First-principles data

trigonal SrNiCoF₆ (space group P3̄1c) by r2SCAN+U => Ni–F nearest-neighbor distance 2.01 Å, Co–F nearest-neighbor distance 2.04 Å, Sr–F nearest-neighbor distance 2.43 Å
monoclinic Cs₃Al₂P₃ (space group P2₁/m) by r2SCAN+rVV10 => Al–P nearest-neighbor distance 2.35 Å, Cs–P nearest-neighbor distance 3.46 Å
hexagonal Ta₄InSnC₂ (space group P6̄m2) by r²SCAN => Ta–C nearest-neighbor distance 2.18 Å, Ta–Sn nearest-neighbor distance 2.96 Å, Ta–In nearest-neighbor distance 3.02 Å
tetragonal LaMgZnGa₂ (space group I4̄m2) by r²SCAN => closest Ga–Ga contact distance 2.49 Å, Mg–Ga nearest-neighbor distance 2.67 Å, Zn–Ga nearest-neighbor distance 2.67 Å, La–Ga nearest-neighbor distance 3.31 Å
trigonal MgRh₃In₂ (space group P3̄m1) by r²SCAN => Rh–In nearest-neighbor distance 2.71 Å, Mg–Rh nearest-neighbor distance 2.74 Å
C26H24Cl6N2O2Pt (space group P-1) by r2SCAN+rVV10 => Pt–Cl nearest-neighbor distance 2.33 Å
Ba2Zn2P3 (space group C2/m) by r2SCAN+rVV10 => closest P–P contact distance 2.25 Å, Zn–P nearest-neighbor distance 2.42 Å, Ba–P nearest-neighbor distance 3.12 Å
tetragonal Ta₃Mn₃N (space group I4₁md) by r²SCAN => Ta–N nearest-neighbor distance 2.16 Å, closest Mn–Mn contact distance 2.38 Å
monoclinic Ce₃Pu₂TaN₆ (space group C2/m) by r²SCAN => Ta–N nearest-neighbor distance 2.19 Å, Pu–N nearest-neighbor distance 2.43 Å, Ce–N nearest-neighbor distance 2.45 Å
tetragonal V₅SiB₂ (space group I4/mcm) by r²SCAN => closest B–B contact distance 1.88 Å, V–B nearest-neighbor distance 2.22 Å, V–Si nearest-neighbor distance 2.45 Å
cubic Sr₂OsH₆ (space group Fm3̄m) by r²SCAN => Os–H nearest-neighbor distance 1.72 Å, Sr–H nearest-neighbor distance 2.70 Å
Sc3ZrBi2 (space group P-4m2) by r²SCAN => Sc–Bi nearest-neighbor distance 3.00 Å, Sc–Zr nearest-neighbor distance 3.03 Å
Ca3Mg3Zn8 (space group Immm) by r²SCAN => closest Zn–Zn contact distance 2.55 Å, Mg–Zn nearest-neighbor distance 2.71 Å, Ca–Zn nearest-neighbor distance 3.10 Å
tetragonal Nb₂CrIr₉ (space group P4/mmm) by r²SCAN => Cr–Ir nearest-neighbor distance 2.71 Å, closest Ir–Ir contact distance 2.71 Å, Nb–Ir nearest-neighbor distance 2.74 Å
hexagonal Y₃Ru₄Al₁₂ (space group P6₃/mmc) by r²SCAN => Ru–Al nearest-neighbor distance 2.38 Å, Y–Al nearest-neighbor distance 2.94 Å
monoclinic ordered Ba₃Sb₀.₅P₁.₅ (space group P2₁/m) by r2SCAN+rVV10 => Ba–P nearest-neighbor distance 3.12 Å, Ba–Sb nearest-neighbor distance 3.56 Å
orthorhombic Sr₂CdSbP (space group Cmc2₁) by r2SCAN+rVV10 => Cd–P nearest-neighbor distance 2.66 Å, Cd–Sb nearest-neighbor distance 2.96 Å, Sr–P nearest-neighbor distance 2.98 Å
monoclinic Y₆AuC₃ (space group P2₁/m) by r²SCAN => Y–C nearest-neighbor distance 2.42 Å, Y–Au nearest-neighbor distance 2.88 Å
monoclinic Rb₂CeBr₄F₂ (space group C2/m) by r2SCAN+rVV10 => Ce–F nearest-neighbor distance 2.09 Å, Ce–Br nearest-neighbor distance 2.82 Å, Rb–F nearest-neighbor distance 2.87 Å
LiCu3TiSe4 (space group P-43m) by r²SCAN => Ti–Se nearest-neighbor distance 2.40 Å, Cu–Se nearest-neighbor distance 2.45 Å, Li–Se nearest-neighbor distance 2.54 Å
cubic Ta₂NbMo (space group F4̄3m) by r²SCAN => Ta–Mo nearest-neighbor distance 2.82 Å, Ta–Nb nearest-neighbor distance 2.82 Å, closest Ta–Ta contact distance 2.82 Å
tetragonal YPd₅Al (space group P4/mmm) by r²SCAN => Pd–Al nearest-neighbor distance 2.50 Å, Y–Pd nearest-neighbor distance 2.88 Å
monoclinic Ni₈As₂P (space group C2/m) by r²SCAN => Ni–P nearest-neighbor distance 2.24 Å, Ni–As nearest-neighbor distance 2.31 Å
TiV4Ru5 (space group P4/mmm) by r²SCAN => V–Ru nearest-neighbor distance 2.60 Å, Ti–Ru nearest-neighbor distance 2.63 Å
orthorhombic CaRhIn₂ (space group Cmcm) by r²SCAN => Rh–In nearest-neighbor distance 2.76 Å, Ca–Rh nearest-neighbor distance 2.90 Å
tetragonal NiRhIrPd (space group P4mm) by r²SCAN => Ni–Ir nearest-neighbor distance 2.55 Å, Ni–Pd nearest-neighbor distance 2.62 Å, Rh–Ir nearest-neighbor distance 2.66 Å
rhombohedral cesium gadolinium sulfate (space group R32) by r²SCAN => S–O nearest-neighbor distance 1.45 Å, Gd–O nearest-neighbor distance 2.30 Å, Cs–O nearest-neighbor distance 3.16 Å
tetragonal MgZrRh₄Zn₂ (space group P4/mmm) by r²SCAN => Mg–Rh nearest-neighbor distance 2.65 Å, Rh–Zn nearest-neighbor distance 2.65 Å, Zr–Rh nearest-neighbor distance 2.69 Å
cubic copper monosulfide (space group F4̄3m) by r²SCAN => Cu–S nearest-neighbor distance 2.24 Å
orthorhombic C₃H₉N₃O₂ (space group P2₁2₁2₁) by r2SCAN+rVV10 => H–N nearest-neighbor distance 1.01 Å, C–H nearest-neighbor distance 1.09 Å, C–O nearest-neighbor distance 1.25 Å, C–N nearest-neighbor distance 1.33 Å
monoclinic La₂RhGe (space group P2₁/m) by r²SCAN => Rh–Ge nearest-neighbor distance 2.65 Å, La–Rh nearest-neighbor distance 2.82 Å
cubic CaSn₃ (space group Pm3̄m) by r²SCAN => Ca–Sn nearest-neighbor distance 3.35 Å